Task: estimate the r2SCAN+D4 result for La2S2Se (space group Pnma, orthorhombic).
Answer: formation energy -2.49 eV per atom